First-principles data

Calculations on the (01-12) surface of ilmenite CdTiO3 (R-3) with DFT (r2SCAN) (remark: on (01−12), next to Cd and O) yield a dissociative chemisorption energy of H2 with fragments on neighbouring sites at the r²SCAN level of -0.47 eV.